Calculated properties

orthorhombic FePt2 (space group Immm, orthorhombic) | PBEsol+SOC | net spin moment 1.15 Bohr magnetons per atom